DFT results

DD-PBE0 on HSE06 geometries predicts that the point defect La(Zr) in baddeleyite (ZrO2) (charge +2, spin 3/2, about C1 symmetry, nucleus: Zr with 7 O at 2.01 to 2.35 Å, 6.66 Å from the atom with the most spin) (remark: a lower, rearranged state exists; the isotropic part is numerically unsure by about 3 MHz; the isotropic part lacks core polarization) has an isotropic component of the ⁹¹Zr hyperfine tensor of 4.54 MHz.